Calculated properties

dissociative electron attachment to gas-phase AlClBr2 yielding Br⁻ and AlClBr | ωB97M-V//ωB97X-D3(BJ) (remark: not checked against measurements) | thermochemical threshold energy at 0 K: 0.97 eV
the gas-phase ion-pair formation e⁻ + FeI2 → FeI⁺ + I⁻ + e⁻ | PBE0-D3(BJ)//ωB97X-D3(BJ) (remark: not checked against measurements) | thermochemical threshold energy at 0 K: 8.03 eV
gas-phase dissociative electron attachment e⁻ + SnCl4(NCMe) → SnCl3(NCMe) + Cl⁻, NCMe: acetonitrile | ωB97M-V//ωB97X-D3(BJ) (remark: not checked against measurements) | thermochemical threshold energy at 0 K: -0.12 eV
dissociative electron attachment to gas-phase InF2Cl yielding F⁻ and InFCl | PBE0-D3(BJ)//ωB97X-D3(BJ) (remark: not checked against measurements) | thermochemical threshold energy at 0 K: 1.03 eV
gas-phase dissociative ionization e⁻ + Zn(OEt) → Zn + OEt⁺ (rearranged) + 2 e⁻ | ωB97M-V//ωB97X-D3(BJ) (remark: not checked against measurements) | thermochemical threshold energy at 0 K: 7.34 eV
gas-phase ion-pair formation e⁻ + Mo(NtBu)2Cl2 → Mo(NtBu)2Cl⁺ + Cl⁻ + e⁻ | PBE0-D3(BJ)//ωB97X-D3(BJ) (remark: not checked against measurements) | thermochemical threshold energy at 0 K: 7.92 eV
the gas-phase ion-pair formation e⁻ + Ag(OH) → Ag⁺ + OH⁻ + e⁻ | r2SCAN-D4//ωB97X-D3(BJ) (remark: not checked against measurements) | thermochemical threshold energy at 0 K: 8.49 eV
gas-phase dissociative electron attachment e⁻ + ZrF2(NMe2) → ZrF2 + NMe2⁻ | PBE0-D3(BJ)//ωB97X-D3(BJ) (remark: not checked against measurements; a ground state's spin is unsure) | thermochemical threshold energy at 0 K: 3.64 eV
the gas-phase dissociative electron attachment e⁻ + Ga(acac) → Ga⁻ + acac, acac: acetylacetonato | r2SCAN-D4//ωB97X-D3(BJ) (remark: not checked against measurements; an atom's spin-orbit lowering may be too small) | thermochemical threshold energy at 0 K: 3.90 eV
electron-impact cracking of Ni(CO)(PF3) gas to Ni(PF3)⁺ + CO + 2e⁻ | ωB97M-V//ωB97X-D3(BJ) (remark: not checked against measurements; far from the other functionals) | thermochemical threshold energy at 0 K: 8.69 eV
electron-impact cracking of BF3(OH2) gas to BF3⁺ + H2O + 2e⁻ | PBE0-D3(BJ)//ωB97X-D3(BJ) (remark: not checked against measurements) | thermochemical threshold energy at 0 K: 15.38 eV
gas-phase dissociative ionization e⁻ + GeH3(NHtBu) → GeH2(NHtBu)⁺ + H + 2 e⁻ | r2SCAN-D4//ωB97X-D3(BJ) (remark: not checked against measurements) | thermochemical threshold energy at 0 K: 9.70 eV
ionizing collision of an electron with a free VBr3 molecule producing VBr2 + Br⁺ + 2e | CCSD(T)//ωB97X-D3(BJ) (remark: not checked against measurements; some of this molecule's thresholds have a large triples correction) | thermochemical threshold energy at 0 K: 14.52 eV
ionizing collision of an electron with a free CHFBrI molecule producing CHBrI + F⁺ + 2e | ωB97M-V//ωB97X-D3(BJ) | thermochemical threshold energy at 0 K: 21.99 eV
the gas-phase ion-pair formation e⁻ + Ta(NMe2) → Ta⁺ + NMe2⁻ + e⁻ | CCSD(T)//ωB97X-D3(BJ) (remark: not checked against measurements; an atom's spin-orbit lowering may be too small) | thermochemical threshold energy at 0 K: 10.69 eV
gas-phase dissociative ionization e⁻ + SnMe3Br → SnMe2Br⁺ + CH3 + 2 e⁻ | PBE0-D3(BJ)//ωB97X-D3(BJ) (remark: not checked against measurements) | thermochemical threshold energy at 0 K: 9.72 eV